Task: estimate the r2SCAN+U result for Yb₂Ti(BO₃)₂ [C2/m, no. 12].
Answer: density-of-states mass of conduction electrons 1.2 m_e, electron effective density of states (Nc) at 300 K 3.3e+19 cm^-3, energy separation to the next conduction band of the same spin 0.52 eV, hole DOS mass mdh 44 m_e, effective valence band density of states (300 K) 7.2e+21 cm^-3 and separation of the two highest valence bands in the VBM spin channel 0.00 eV

Task: estimate the r2SCAN result for LiCdPS₄ [I4̄, no. 82].
Answer: density-of-states mass of conduction electrons 1.6 m_e, electron effective density of states (Nc) at 300 K 5.2e+19 cm^-3, E_CB2 − E_CB1 0.83 eV, effective mass of holes 1.3 m_e, hole DOS mass mdh 1.9 m_e and effective valence band density of states (300 K) 6.7e+19 cm^-3

Task: estimate the r2SCAN+rVV10 result for NaBaAsS₃ [P2₁/c, no. 14].
Answer: density-of-states mass of conduction electrons 1.0 m_e, electron effective density of states (Nc) at 300 K 2.6e+19 cm^-3, E_CB2 − E_CB1 0.11 eV, effective mass of holes 3.1 m_e, hole DOS mass mdh 2.8 m_e and effective valence band density of states (300 K) 1.2e+20 cm^-3

Task: estimate the r2SCAN+U+rVV10 result for Rb₃Fe₂Cl₉ [P3̄m1, no. 164].
Answer: density-of-states mass of conduction electrons 5.7 m_e, electron effective density of states (Nc) at 300 K 3.4e+20 cm^-3, energy separation to the next conduction band of the same spin 0.05 eV, effective mass of holes 2.5 m_e, hole DOS mass mdh 6.8 m_e and effective valence band density of states (300 K) 4.4e+20 cm^-3

Task: estimate the r2SCAN+rVV10 result for C₉H₁₂CuN₄O₆ [P1̄, no. 2].
Answer: density-of-states mass of conduction electrons 16 m_e, electron effective density of states (Nc) at 300 K 1.5e+21 cm^-3, energy separation to the next conduction band of the same spin 0.00 eV, energy separation to the opposite-spin conduction band minimum 1.38 eV, effective mass of holes 18 m_e and hole DOS mass mdh 12 m_e

Task: estimate the r2SCAN result for AcScWO6 [P-31c].
Answer: density-of-states mass of conduction electrons 2.6 m_e, electron effective density of states (Nc) at 300 K 1.1e+20 cm^-3, E_CB2 − E_CB1 0.12 eV, effective mass of holes 1.5 m_e, hole DOS mass mdh 1.6 m_e and effective valence band density of states (300 K) 4.9e+19 cm^-3

Q: What does r2SCAN give for AuInO₂ [R3̄m, no. 166]?
A: The density-of-states mass of conduction electrons is 0.41 m_e, the electron effective density of states (Nc) at 300 K is 6.5e+18 cm^-3, the E_CB2 − E_CB1 is 3.66 eV, the effective mass of holes is 0.66 m_e, the hole DOS mass mdh is 3.4 m_e and the effective valence band density of states (300 K) is 1.6e+20 cm^-3.

Task: estimate the r2SCAN result for Ba₃SrNb₂O₉ [P6₃/m, no. 176].
Answer: density-of-states mass of conduction electrons 2.8 m_e, electron effective density of states (Nc) at 300 K 1.2e+20 cm^-3, E_CB2 − E_CB1 0.00 eV, effective mass of holes 11 m_e, hole DOS mass mdh 18 m_e and effective valence band density of states (300 K) 1.9e+21 cm^-3

Task: estimate the r2SCAN+U+rVV10 result for Cs₄KCr₃Cl₁₂ [I4/mmm, no. 139].
Answer: density-of-states mass of conduction electrons 0.62 m_e, electron effective density of states (Nc) at 300 K 1.2e+19 cm^-3, energy separation to the next conduction band of the same spin 0.93 eV, energy separation to the opposite-spin conduction band minimum 2.32 eV, effective mass of holes 0.47 m_e and hole DOS mass mdh 0.63 m_e

Task: estimate the r2SCAN result for Ca6VN5 [P63/mcm].
Answer: density-of-states mass of conduction electrons 5.2 m_e, electron effective density of states (Nc) at 300 K 3e+20 cm^-3, E_CB2 − E_CB1 0.52 eV, effective mass of holes 1.7 m_e, hole DOS mass mdh 5.0 m_e and effective valence band density of states (300 K) 2.8e+20 cm^-3

Task: estimate the r2SCAN+U result for KNa₂UF₆ [R3, no. 146].
Answer: density-of-states mass of conduction electrons 0.39 m_e, electron effective density of states (Nc) at 300 K 6.1e+18 cm^-3, energy separation to the next conduction band of the same spin 1.32 eV, energy separation to the opposite-spin conduction band minimum 0.14 eV, hole DOS mass mdh 33 m_e and effective valence band density of states (300 K) 4.7e+21 cm^-3

Q: What does r2SCAN give for Sr₂AmSbO₆ [P2₁/c, no. 14]?
A: The density-of-states mass of conduction electrons is 8.2 m_e, the electron effective density of states (Nc) at 300 K is 5.8e+20 cm^-3, the energy separation to the next conduction band of the same spin is 0.00 eV, the energy separation to the opposite-spin conduction band minimum is 1.40 eV, the effective mass of holes is 4.4 m_e and the hole DOS mass mdh is 2.6 m_e.